Relaxed structures from a DFT study of the aqueous equilibrium [Ca(C6H5O7)(H2O)5]⁻ ⇌ [Ca(C6H5O7)(OH)(H2O)3]²⁻ + H2O + H⁺; ligand, in any protonation state: citrate

They can include metastable forms and fragments. Learned potentials proposed many of the starting structures.

A dissolved species (6 C, 1 Ca, 12 H and 11 O atoms, charge -2, singlet), relaxed in B3LYP-D4 in a continuum of water:
30
pbc="F F F"
Ca -0.841 -0.216 1.425
O -0.19 0.621 -0.745
C 0.677 -0.301 -1.416
C -0.201 -1.267 -2.216
C -1.231 -2.088 -1.424
O -1.428 -1.835 -0.194
O -1.847 -2.977 -2.062
C 1.61 0.505 -2.343
C 2.418 1.588 -1.61
O 1.814 2.239 -0.69
O 3.6 1.803 -1.962
C 1.547 -1.112 -0.397
O 1.31 -0.961 0.839
O 2.422 -1.869 -0.873
H 0.432 -1.968 -2.779
H -0.764 -0.684 -2.965
H 0.982 1.02 -3.091
H 2.288 -0.166 -2.882
O -0.032 -0.795 3.833
O 0.526 1.825 1.933
O -2.556 1.475 1.172
O -2.358 -1.182 2.901
H 0.374 1.433 -0.615
H -0.012 -0.083 4.488
H -1.012 -1.052 3.719
H 0.092 2.66 2.163
H 1.115 2.046 1.185
H -2.528 2.151 0.477
H -3.495 1.268 1.293
H -2.712 -2.079 2.835

A dissolved species (6 C, 1 Ca, 14 H and 12 O atoms, charge -2, singlet), relaxed in B3LYP-D4 in a continuum of water:
33
pbc="F F F"
Ca -1.014 -1.204 0.305
O 0.846 0.184 0.363
C 0.716 1.518 0.013
C 1.235 1.738 -1.444
C 0.578 0.75 -2.397
O -0.623 0.972 -2.747
O 1.228 -0.277 -2.755
C 1.481 2.446 1.01
C 2.944 2.047 1.218
O 3.216 1.269 2.18
O 3.809 2.515 0.42
C -0.788 1.966 0.079
O -1.641 1.068 0.374
O -1.081 3.166 -0.142
H 1.021 2.768 -1.764
H 2.321 1.582 -1.449
H 1.436 3.483 0.649
H 0.96 2.391 1.978
O -1.143 -3.528 1.011
O 0.079 -0.806 2.558
O 0.457 -2.441 -1.262
O -3.169 -1.34 1.43
O -2.166 -1.019 -1.839
H -1.717 -3.864 1.716
H -0.987 -4.283 0.424
H 0.719 -1.438 2.917
H 0.578 -0.268 1.845
H 1.244 -2.858 -0.879
H 0.806 -1.739 -1.865
H -3.741 -2.122 1.404
H -3.772 -0.581 1.408
H -1.664 -0.31 -2.326
H -2.164 -1.786 -2.432

A dissolved species (6 C, 1 Ca, 10 H and 10 O atoms, charge -2, singlet), relaxed in B3LYP-D4 in a continuum of water:
27
pbc="F F F"
Ca 1.166 1.287 0.255
O -0.696 0.143 -0.568
C -1.106 -0.888 0.342
C -0.257 -2.157 0.132
C 1.263 -2.056 0.315
O 1.807 -0.914 0.468
O 1.905 -3.132 0.287
C -2.599 -1.194 0.094
C -2.95 -1.504 -1.37
O -2.317 -0.862 -2.272
O -3.861 -2.334 -1.6
C -0.928 -0.362 1.796
O -1.347 -1.083 2.724
O -0.353 0.764 1.945
H -0.62 -2.951 0.801
H -0.423 -2.523 -0.895
H -2.925 -2.022 0.733
H -3.191 -0.305 0.374
O 2.992 2.333 1.522
O 2 1.886 -1.985
O 1.378 3.573 -0.102
H -1.177 -0.068 -1.424
H 3.929 2.26 1.287
H 2.633 3.119 1.021
H 2.929 1.817 -2.252
H 1.891 2.787 -1.566
H 0.855 4.384 -0.062

A dissolved species (6 C, 1 Ca, 12 H and 11 O atoms, charge -2, singlet), relaxed in B3LYP-D4 in a continuum of water:
30
pbc="F F F"
Ca -1.104 -0.394 -1.044
O 0.443 0.869 0.209
C 1.485 0.052 0.758
C 1.02 -0.59 2.078
C -0.217 -1.495 2.032
O -0.878 -1.599 0.951
O -0.519 -2.091 3.096
C 2.728 0.936 0.997
C 2.459 2.197 1.833
O 1.338 2.78 1.67
O 3.365 2.607 2.598
C 1.837 -1.054 -0.277
O 1.123 -1.123 -1.325
O 2.795 -1.81 -0.007
H 1.845 -1.176 2.511
H 0.801 0.211 2.803
H 3.107 1.284 0.02
H 3.524 0.347 1.468
O -2.412 -2.323 -1.626
O -1.091 -0.235 -3.577
O -1.91 1.647 -2.044
O -3.137 0.677 -0.006
H -2.769 -2.568 -2.493
H -1.451 2.496 -1.982
H -1.79 -0.644 -4.108
H -4.023 0.335 -0.193
H -1.465 0.646 -3.251
H -2.893 1.274 -0.783
H 0.518 1.739 0.698
H -2.733 -2.997 -1.007

A dissolved species (6 C, 1 Ca, 14 H and 12 O atoms, charge -2, singlet), relaxed in B3LYP-D4 in a continuum of water:
33
pbc="F F F"
Ca -1.044 -1.197 0.282
O 0.832 0.168 0.355
C 0.718 1.507 0.017
C 1.243 1.734 -1.437
C 0.577 0.761 -2.399
O -0.62 0.998 -2.75
O 1.217 -0.271 -2.765
C 1.492 2.418 1.023
C 2.949 1.999 1.232
O 3.209 1.211 2.189
O 3.822 2.462 0.44
C -0.781 1.972 0.084
O -1.643 1.081 0.374
O -1.06 3.176 -0.131
H 1.041 2.769 -1.75
H 2.327 1.567 -1.441
H 1.461 3.458 0.67
H 0.967 2.362 1.989
O -1.284 -3.529 0.924
O 0.066 -0.838 2.539
O 0.421 -2.438 -1.285
O -3.201 -1.315 1.4
O -2.19 -0.98 -1.861
H -1.683 -3.834 1.753
H -0.639 -4.211 0.682
H 0.702 -1.478 2.888
H 0.565 -0.297 1.827
H 1.202 -2.869 -0.907
H 0.78 -1.736 -1.882
H -3.79 -2.084 1.364
H -3.786 -0.542 1.377
H -1.676 -0.275 -2.343
H -2.194 -1.744 -2.457

A dissolved species with 12 outer waters (6 C, 1 Ca, 36 H and 23 O atoms, charge -2, singlet), relaxed in B3LYP-D4 in a continuum of water:
66
pbc="F F F"
Ca -0.43 -0.249 -1.261
O 0.825 1.002 0.353
C 1.898 0.274 0.956
C 1.366 -0.604 2.105
C 0.347 -1.673 1.716
O 0.052 -1.822 0.492
O -0.145 -2.373 2.641
C 2.956 1.266 1.48
C 2.407 2.315 2.448
O 1.244 2.77 2.235
O 3.156 2.7 3.39
C 2.54 -0.618 -0.14
O 2.019 -0.598 -1.296
O 3.532 -1.304 0.198
H 2.206 -1.116 2.599
H 0.903 0.039 2.87
H 3.375 1.822 0.623
H 3.779 0.721 1.954
O -2.076 -1.99 -1.882
O 0.092 -0.899 -3.61
O -1.148 1.729 -2.213
O -2.248 0.209 0.349
H -2.446 -1.874 -2.784
H -0.524 2.412 -2.496
H -0.732 -1.132 -4.09
H -2.901 -0.52 0.413
H 0.633 -1.715 -3.586
H -2.74 1.018 0.085
H 0.658 1.772 0.952
H -2.823 -2.092 -1.251
O -2.528 -1.288 -4.483
H -2.759 -0.315 -4.431
H -2.945 -1.636 -5.285
O 2.635 4.535 5.319
H 2.577 4.036 6.148
H 2.813 3.851 4.621
O -3.126 2.547 -0.813
H -2.95 3.389 -0.367
H -2.289 2.327 -1.378
O -3.702 -2.157 0.337
H -3.197 -2.828 0.869
H -4.641 -2.344 0.478
O -2.133 -3.936 1.662
H -1.389 -3.379 2.027
H -1.731 -4.401 0.91
O 1.838 -2.958 -2.714
H 1.144 -3.414 -2.183
H 2.027 -2.138 -2.195
O 4.271 -3.518 -1.268
H 4.057 -2.708 -0.744
H 3.514 -3.569 -1.884
O -5.126 2.142 -2.605
H -5.494 2.986 -2.909
H -4.468 2.384 -1.905
O -2.888 1.319 -4.154
H -3.734 1.579 -3.732
H -2.194 1.489 -3.437
O 0.183 4.711 3.888
H 0.526 4.018 3.273
H 0.921 4.802 4.525
O 5.62 1.661 3.911
H 5.948 2.209 4.639
H 4.725 2.03 3.703
O -0.246 -4 -1.119
H -0.975 -3.528 -1.574
H -0.058 -3.371 -0.384

A dissolved species with 12 outer waters (6 C, 1 Ca, 38 H and 24 O atoms, charge -2, singlet), relaxed in B3LYP-D4 in a continuum of water:
69
pbc="F F F"
Ca -1.359 0.519 -0.842
O 0.431 1.458 0.412
C 1.442 0.514 0.776
C 1.033 -0.18 2.087
C -0.324 -0.868 2.01
O -0.798 -1.124 0.864
O -0.912 -1.186 3.081
C 2.794 1.242 0.932
C 2.751 2.465 1.853
O 1.699 3.164 1.878
O 3.794 2.74 2.515
C 1.569 -0.517 -0.379
O 0.866 -0.321 -1.418
O 2.37 -1.467 -0.215
H 1.776 -0.948 2.355
H 1.021 0.551 2.909
H 3.115 1.613 -0.056
H 3.557 0.538 1.284
O -2.414 -1.457 -1.879
O -1.314 0.929 -3.303
O -2.141 2.719 -1.015
O -4.67 1.95 -1.455
H -2.774 -2.14 -1.256
H -2.13 3.268 -0.218
H -2.217 0.773 -3.645
H -4.568 1.314 -2.192
H -1.143 1.89 -3.424
H -3.745 2.316 -1.32
H 0.639 2.281 0.932
H -1.691 -1.897 -2.383
O -3.321 0.454 0.583
H -3.575 -0.328 1.12
H -4.107 0.781 0.106
O -0.025 -2.289 -3.038
H 0.134 -2.1 -3.975
H 0.406 -1.548 -2.534
O 0.273 -0.755 5.5
H -0.246 -1.282 6.126
H -0.156 -0.914 4.622
O 3.798 5.016 4.009
H 4.681 5.035 4.405
H 3.785 4.187 3.462
O 6.032 1.195 2.519
H 6.669 1.71 3.035
H 5.212 1.752 2.505
O -0.774 3.601 -2.942
H -1.365 3.352 -2.119
H -1.189 4.364 -3.37
O -4.01 0.05 -3.493
H -4.539 -0.403 -4.165
H -3.574 -0.658 -2.959
O -3.471 -1.787 2.215
H -2.571 -1.638 2.608
H -4.074 -1.919 2.961
O 1.814 3.6 -2.037
H 0.894 3.66 -2.395
H 2.312 4.269 -2.529
O 1.586 -3.811 -1.369
H 1.951 -2.978 -0.973
H 1.045 -3.473 -2.117
O -3.285 -3.352 -0.111
H -2.383 -3.729 -0.006
H -3.423 -2.852 0.725
O -0.596 -3.862 0.412
H -0.628 -2.895 0.587
H 0.146 -3.959 -0.225
O 3.613 -5.448 -2.247
H 3.429 -6.316 -1.859
H 2.878 -4.869 -1.925
